Rb2NaScBr6 (I4/m, tetragonal) | r2SCAN+rVV10 shifted to the HSE06 gap | photon energy at which the direct absorption coefficient reaches 1 μm⁻¹ 4.77 eV | calculated E_onset − Eg 0.11 eV | photon energy at which the direct absorption coefficient reaches 10 μm⁻¹ 4.88 eV | direct contribution to the absorption coefficient at 589 nm 0.00 per μm | photovoltaic efficiency limit of a 0.5 μm film from direct optical transitions 0.0 %
C10H20CaN2O8S2 (P-1, triclinic) | r2SCAN+rVV10 shifted to the HSE06 gap | photon energy at which the direct absorption coefficient reaches 1 μm⁻¹ 6.74 eV | calculated E_onset − Eg 0.01 eV | photon energy at which the direct absorption coefficient reaches 10 μm⁻¹ 6.75 eV | direct contribution to the absorption coefficient at 589 nm 0.00 per μm | photovoltaic efficiency limit of a 0.5 μm film from direct optical transitions 0.0 %
C12H14N4O6 (P-1) | r2SCAN+rVV10 shifted to the HSE06 gap | photon energy at which the direct absorption coefficient reaches 1 μm⁻¹ 4.26 eV | calculated E_onset − Eg 0.63 eV | photon energy at which the direct absorption coefficient reaches 10 μm⁻¹ 4.32 eV | direct contribution to the absorption coefficient at 589 nm 0.00 per μm | photovoltaic efficiency limit of a 0.5 μm film from direct optical transitions 0.1 %
TmScO2Se (P2_1/m, monoclinic) | r2SCAN shifted to the HSE06 gap (remark: 4f levels left out) | photon energy at which the direct absorption coefficient reaches 1 μm⁻¹ 3.79 eV | calculated E_onset − Eg 0.47 eV | photon energy at which the direct absorption coefficient reaches 10 μm⁻¹ 4.36 eV | direct contribution to the absorption coefficient at 589 nm 0.00 per μm | photovoltaic efficiency limit of a 0.5 μm film from direct optical transitions 0.2 %
Nd2MoO4(SeO3)2 (P-1, triclinic) | r2SCAN shifted to the HSE06 gap (remark: 4f levels left out) | photon energy at which the direct absorption coefficient reaches 1 μm⁻¹ 4.88 eV | calculated E_onset − Eg 0.36 eV | photon energy at which the direct absorption coefficient reaches 10 μm⁻¹ 5.37 eV | direct contribution to the absorption coefficient at 589 nm 0.00 per μm | photovoltaic efficiency limit of a 0.5 μm film from direct optical transitions 0.0 %
CsRb2SbCl6 (R3, rhombohedral) | r2SCAN shifted to the HSE06 gap+SOC | photon energy at which the direct absorption coefficient reaches 1 μm⁻¹ 4.23 eV | calculated E_onset − Eg 0.01 eV | photon energy at which the direct absorption coefficient reaches 10 μm⁻¹ 4.23 eV | direct contribution to the absorption coefficient at 589 nm 0.00 per μm | photovoltaic efficiency limit of a 0.5 μm film from direct optical transitions 0.0 %
LaHO (P4/nmm, tetragonal) | r2SCAN shifted to the HSE06 gap | photon energy at which the direct absorption coefficient reaches 1 μm⁻¹ 4.09 eV | calculated E_onset − Eg 0.68 eV | photon energy at which the direct absorption coefficient reaches 10 μm⁻¹ 4.62 eV | direct contribution to the absorption coefficient at 589 nm 0.00 per μm | photovoltaic efficiency limit of a 0.5 μm film from direct optical transitions 0.0 %
BaMn(PO4)2 (P-3, trigonal) | r2SCAN+U shifted to the HSE06 gap | photon energy at which the direct absorption coefficient reaches 1 μm⁻¹ 3.72 eV | calculated E_onset − Eg 0.12 eV | photon energy at which the direct absorption coefficient reaches 10 μm⁻¹ 3.73 eV | direct contribution to the absorption coefficient at 589 nm 0.00 per μm | photovoltaic efficiency limit of a 0.5 μm film from direct optical transitions 0.5 %
Cs3Pm(PO4)2 (P-3m1, trigonal) | r2SCAN shifted to the HSE06 gap (remark: 4f levels left out) | photon energy at which the direct absorption coefficient reaches 1 μm⁻¹ 6.56 eV | calculated E_onset − Eg 0.16 eV | photon energy at which the direct absorption coefficient reaches 10 μm⁻¹ 7.08 eV | direct contribution to the absorption coefficient at 589 nm 0.00 per μm | photovoltaic efficiency limit of a 0.5 μm film from direct optical transitions 0.0 %
Na2HTeSO5F3 (P21/c) | r2SCAN shifted to the HSE06 gap | photon energy at which the direct absorption coefficient reaches 1 μm⁻¹ 5.70 eV | calculated E_onset − Eg 0.13 eV | photon energy at which the direct absorption coefficient reaches 10 μm⁻¹ 6.03 eV | direct contribution to the absorption coefficient at 589 nm 0.00 per μm | photovoltaic efficiency limit of a 0.5 μm film from direct optical transitions 0.0 %
C10H12N2O2 (P21) | r2SCAN+rVV10 shifted to the HSE06 gap | photon energy at which the direct absorption coefficient reaches 1 μm⁻¹ 3.09 eV | calculated E_onset − Eg 0.02 eV | photon energy at which the direct absorption coefficient reaches 10 μm⁻¹ 3.31 eV | direct contribution to the absorption coefficient at 589 nm 0.00 per μm | photovoltaic efficiency limit of a 0.5 μm film from direct optical transitions 2.8 %
Ba2Mn(OH)6 (P21/c) | r2SCAN+U shifted to the HSE06 gap | photon energy at which the direct absorption coefficient reaches 1 μm⁻¹ 5.00 eV | calculated E_onset − Eg 1.06 eV | photon energy at which the direct absorption coefficient reaches 10 μm⁻¹ 6.34 eV | direct contribution to the absorption coefficient at 589 nm 0.00 per μm | photovoltaic efficiency limit of a 0.5 μm film from direct optical transitions 0.0 %
C10H10N8O6S (C2/c, monoclinic) | r2SCAN+rVV10 shifted to the HSE06 gap | photon energy at which the direct absorption coefficient reaches 1 μm⁻¹ 4.32 eV | calculated E_onset − Eg 0.05 eV | photon energy at which the direct absorption coefficient reaches 10 μm⁻¹ 4.41 eV | direct contribution to the absorption coefficient at 589 nm 0.00 per μm | photovoltaic efficiency limit of a 0.5 μm film from direct optical transitions 0.0 %
C23H34O3 (P1, triclinic) | r2SCAN+rVV10 shifted to the HSE06 gap | photon energy at which the direct absorption coefficient reaches 1 μm⁻¹ 4.75 eV | calculated E_onset − Eg 0.03 eV | photon energy at which the direct absorption coefficient reaches 10 μm⁻¹ 5.10 eV | direct contribution to the absorption coefficient at 589 nm 0.00 per μm | photovoltaic efficiency limit of a 0.5 μm film from direct optical transitions 0.0 %
PbZrO3 (R-3c, rhombohedral) | r2SCAN shifted to the HSE06 gap+SOC | photon energy at which the direct absorption coefficient reaches 1 μm⁻¹ 3.41 eV | calculated E_onset − Eg 0.00 eV | photon energy at which the direct absorption coefficient reaches 10 μm⁻¹ 3.80 eV | direct contribution to the absorption coefficient at 589 nm 0.00 per μm | photovoltaic efficiency limit of a 0.5 μm film from direct optical transitions 1.6 %
CaAtF (P4/nmm, tetragonal) | r2SCAN shifted to the HSE06 gap+SOC | photon energy at which the direct absorption coefficient reaches 1 μm⁻¹ 3.37 eV | calculated E_onset − Eg 0.12 eV | photon energy at which the direct absorption coefficient reaches 10 μm⁻¹ 4.02 eV | direct contribution to the absorption coefficient at 589 nm 0.00 per μm | photovoltaic efficiency limit of a 0.5 μm film from direct optical transitions 1.9 %
C3H9Cl3GaOP (Cc, monoclinic) | r2SCAN+rVV10 shifted to the HSE06 gap | photon energy at which the direct absorption coefficient reaches 1 μm⁻¹ 6.70 eV | calculated E_onset − Eg 0.14 eV | photon energy at which the direct absorption coefficient reaches 10 μm⁻¹ 7.08 eV | direct contribution to the absorption coefficient at 589 nm 0.00 per μm | photovoltaic efficiency limit of a 0.5 μm film from direct optical transitions 0.0 %
Sr3TiNb4O15 (Pc) | r2SCAN shifted to the HSE06 gap | photon energy at which the direct absorption coefficient reaches 1 μm⁻¹ 4.37 eV | calculated E_onset − Eg 0.71 eV | photon energy at which the direct absorption coefficient reaches 10 μm⁻¹ 4.72 eV | direct contribution to the absorption coefficient at 589 nm 0.00 per μm | photovoltaic efficiency limit of a 0.5 μm film from direct optical transitions 0.0 %
NiTiO3 (P1) | r2SCAN+U shifted to the HSE06 gap | photon energy at which the direct absorption coefficient reaches 1 μm⁻¹ 3.67 eV | calculated E_onset − Eg 0.12 eV | photon energy at which the direct absorption coefficient reaches 10 μm⁻¹ 4.30 eV | direct contribution to the absorption coefficient at 589 nm 0.00 per μm | photovoltaic efficiency limit of a 0.5 μm film from direct optical transitions 0.6 %
Na3DyBi2S6 (C2/m, monoclinic) | r2SCAN shifted to the HSE06 gap (remark: 4f levels left out) | photon energy at which the direct absorption coefficient reaches 1 μm⁻¹ 3.29 eV | calculated E_onset − Eg 0.53 eV | photon energy at which the direct absorption coefficient reaches 10 μm⁻¹ 3.39 eV | direct contribution to the absorption coefficient at 589 nm 0.00 per μm | photovoltaic efficiency limit of a 0.5 μm film from direct optical transitions 2.3 %
NaMg2InF8 (Cmmm, orthorhombic) | r2SCAN shifted to the HSE06 gap | photon energy at which the direct absorption coefficient reaches 1 μm⁻¹ 7.48 eV | calculated E_onset − Eg 0.18 eV | photon energy at which the direct absorption coefficient reaches 10 μm⁻¹ 8.43 eV | direct contribution to the absorption coefficient at 589 nm 0.00 per μm | photovoltaic efficiency limit of a 0.5 μm film from direct optical transitions 0.0 %
CsK2FeCl5 (I4/mcm) | r2SCAN+U+rVV10 shifted to the HSE06 gap | photon energy at which the direct absorption coefficient reaches 1 μm⁻¹ 4.08 eV | calculated E_onset − Eg 0.41 eV | photon energy at which the direct absorption coefficient reaches 10 μm⁻¹ 6.16 eV | direct contribution to the absorption coefficient at 589 nm 0.00 per μm | photovoltaic efficiency limit of a 0.5 μm film from direct optical transitions 0.0 %
C8H8BrNO2 (P21) | r2SCAN+rVV10 shifted to the HSE06 gap | photon energy at which the direct absorption coefficient reaches 1 μm⁻¹ 3.57 eV | calculated E_onset − Eg 0.23 eV | photon energy at which the direct absorption coefficient reaches 10 μm⁻¹ 3.58 eV | direct contribution to the absorption coefficient at 589 nm 0.00 per μm | photovoltaic efficiency limit of a 0.5 μm film from direct optical transitions 0.9 %
K3Ho2ScO6 (C2/m, monoclinic) | r2SCAN shifted to the HSE06 gap (remark: 4f levels left out) | photon energy at which the direct absorption coefficient reaches 1 μm⁻¹ 5.79 eV | calculated E_onset − Eg 0.31 eV | photon energy at which the direct absorption coefficient reaches 10 μm⁻¹ 5.94 eV | direct contribution to the absorption coefficient at 589 nm 0.00 per μm | photovoltaic efficiency limit of a 0.5 μm film from direct optical transitions 0.0 %